Computed values

Task: estimate the r2SCAN meta-GGA result for a substitutional Cd atom in bcc molybdenum (remark: the same calculation in PBEsol missed its lab check).
Answer: principal value of the isotropic elastic dipole tensor, P (positive = expansive) 5.1 eV

Task: estimate the RPBE result for Cu on Ir's site in fcc Ir in Fm-3m (remark: the same calculation in PBEsol missed its lab check).
Answer: principal value of the isotropic elastic dipole tensor, P (positive = expansive) -3.4 eV

Q: What does r2SCAN meta-GGA give for a vacancy of O in MgO in Fm-3m (in its lowest form at each charge) (remark: the supercell may bias an open shell's anisotropy; not checked against measurements)?
A: The elastic dipole P at charge +1, Fermi level at the valence band maximum, with Pij = P δij (positive for expansion of the host) is 2.8 eV.

Q: What does DFT (PBEsol) give for a B substitutional on C in rocksalt titanium(IV) carbide (remark: not checked against measurements)?
A: The principal value of the isotropic elastic dipole tensor, P (positive = expansive) is 3.8 eV.

Task: estimate the RPBE result for a vacancy of N in rock-salt TiN in Fm-3m (remark: not checked against measurements).
Answer: principal value of the isotropic elastic dipole tensor, P (positive = expansive) -0.5 eV

Q: What does RPBE give for Cd on Ni's site in NiSi2 in Fm-3m (remark: not checked against measurements)?
A: The principal value of the isotropic elastic dipole tensor, P (positive = expansive) is 20.1 eV.

Q: What does DFT (PBEsol) give for a Cl substitutional on C in rocksalt tantalum(IV) carbide (remark: not checked against measurements)?
A: The principal value of the isotropic elastic dipole tensor, P (positive = expansive) is 23.7 eV.

Q: What does r2SCAN meta-GGA give for a Nb substitutional on Ru in CsCl-type ruthenium monoaluminide (remark: not checked against measurements)?
A: The principal value of the isotropic elastic dipole tensor, P (positive = expansive) is 10.0 eV.

Q: What does r2SCAN meta-GGA give for a substitutional Mo atom in cubic copper in Fm-3m (remark: the same calculation in PBEsol missed its lab check)?
A: The principal value of the isotropic elastic dipole tensor, P (positive = expansive) is 5.8 eV.

Task: estimate the r2SCAN meta-GGA result for a substitutional Ga atom in 3C-metallic silver (remark: the same calculation in PBEsol missed its lab check).
Answer: principal value of the isotropic elastic dipole tensor, P (positive = expansive) -1.0 eV

Q: What does RPBE give for a substitutional Co atom in cubic aluminium in Fm-3m (remark: the same calculation in PBEsol missed its lab check)?
A: The principal value of the isotropic elastic dipole tensor, P (positive = expansive) is -6.1 eV.

Task: estimate the HSE06 hybrid DFT result for an O interstitial defect in zincblende zinc monosulfide in F-43m (at the energy minimum of the migration path) (remark: not checked against measurements).
Answer: elastic dipole P at charge -2, Fermi level at the valence band maximum, with Pij = P δij (positive for expansion of the host) 5.6 eV

Task: estimate the r2SCAN meta-GGA result for a Ge substitutional on Si in fluorite-type cobalt disilicide (remark: not checked against measurements).
Answer: principal value of the isotropic elastic dipole tensor, P (positive = expansive) 3.4 eV

Task: estimate the r2SCAN meta-GGA result for a Re substitutional on Ni in B2 nickel monoaluminide in Pm-3m (remark: not checked against measurements).
Answer: principal value of the isotropic elastic dipole tensor, P (positive = expansive) 6.8 eV

Task: estimate the r2SCAN meta-GGA result for interstitial Li in zinc-blende InP in F-43m (in the lowest form on its migration path) (remark: this method missed its lab check).
Answer: elastic dipole P at charge +1, Fermi level at the valence band maximum, with Pij = P δij (positive for expansion of the host) 3.6 eV

Task: estimate the RPBE result for a substitutional Ag atom in body-centered cubic columbium (remark: the same calculation in PBEsol missed its lab check).
Answer: principal value of the isotropic elastic dipole tensor, P (positive = expansive) -0.4 eV

Q: What does DFT (PBEsol) give for interstitial O in Pt in Fm-3m (in the lowest form on its migration path) (remark: this method missed its lab check)?
A: The principal value of the isotropic elastic dipole tensor, P (positive = expansive) is 21.7 eV.

Task: estimate the DFT (PBEsol) result for a substitutional P atom in cubic cobalt metal in Fm-3m (remark: the same calculation in RPBE missed its lab check).
Answer: principal value of the isotropic elastic dipole tensor, P (positive = expansive) -2.2 eV

Task: estimate the HSE06 hybrid DFT result for interstitial Cu in zinc-blende SiGe in F-43m (an ordered alloy, in its lowest form at each charge) (remark: not checked against measurements).
Answer: diagonal component of the isotropic elastic dipole tensor, P11 = P22 = P33 (charge state 0, positive for lattice expansion) 3.9 eV

Q: What does HSE06 hybrid DFT give for a substitutional Cu atom in germanium-I (charge-state-specific ground-state geometry) (remark: the spin is unsure)?
A: The diagonal component of the isotropic elastic dipole tensor, P11 = P22 = P33 (charge state 0, positive for lattice expansion) is -1.1 eV.

Q: What does DFT (PBEsol) give for a substitutional Mg atom in fcc elemental rhodium (remark: this method missed its lab check)?
A: The principal value of the isotropic elastic dipole tensor, P (positive = expansive) is 3.2 eV.

Task: estimate the HSE06 hybrid DFT result for a N-on-B antisite defect in cubic boron nitride in F-43m (charge-state-specific ground-state geometry) (remark: not checked against measurements).
Answer: elastic dipole P at charge +2, Fermi level at the valence band maximum, with Pij = P δij (positive for expansion of the host) -0.3 eV

Task: estimate the DFT (PBEsol) result for a N vacancy defect in cubic zirconium(III) nitride (remark: not checked against measurements).
Answer: principal value of the isotropic elastic dipole tensor, P (positive = expansive) 0.5 eV

Q: What does RPBE give for a substitutional Co atom in bcc wolfram (remark: the same calculation in PBEsol missed its lab check)?
A: The principal value of the isotropic elastic dipole tensor, P (positive = expansive) is -6.5 eV.

Task: estimate the r2SCAN meta-GGA result for a Mn interstitial defect in diamond cubic elemental silicon in Fd-3m (charge-state-specific ground-state geometry).
Answer: elastic dipole P at charge +2, Fermi level at the valence band maximum, with Pij = P δij (positive for expansion of the host) 5.4 eV

Task: estimate the r2SCAN meta-GGA result for a substitutional Rh atom in body-centered cubic elemental tantalum (remark: the same calculation in PBEsol missed its lab check).
Answer: principal value of the isotropic elastic dipole tensor, P (positive = expansive) -6.8 eV

Task: estimate the RPBE result for In on Ni's site in Ni in Fm-3m (remark: this method missed its lab check).
Answer: principal value of the isotropic elastic dipole tensor, P (positive = expansive) 10.4 eV

Task: estimate the DFT (PBEsol) result for a Li interstitial defect in diamond (carbon) (at the energy minimum of the migration path) (remark: the same calculation in r2SCAN missed its lab check).
Answer: elastic dipole P at charge +1, Fermi level at the valence band maximum, with Pij = P δij (positive for expansion of the host) 15.3 eV

Task: estimate the DFT (PBEsol) result for a substitutional Ir atom in cubic gold in Fm-3m (remark: this method missed its lab check).
Answer: principal value of the isotropic elastic dipole tensor, P (positive = expansive) -3.5 eV

Q: What does r2SCAN meta-GGA give for an As substitutional on Si in B20 cobalt monosilicide in P213 (remark: a doubtful electronic state; not checked against measurements)?
A: The principal value of the isotropic elastic dipole tensor, P (positive = expansive) is 4.7 eV.

Task: estimate the DD-r²SCAN result for a W interstitial defect in zincblende gallium monoarsenide in F-43m (charge-state-specific ground-state geometry).
Answer: diagonal component of the isotropic elastic dipole tensor, P11 = P22 = P33 (charge state 0, positive for lattice expansion) 3.5 eV

Q: What does DD-r²SCAN give for a Ti substitutional on Si in 3C-carborundum in F-43m (charge-state-specific ground-state geometry) (remark: not checked against measurements)?
A: The diagonal component of the isotropic elastic dipole tensor, P11 = P22 = P33 (charge state 0, positive for lattice expansion) is 7.8 eV.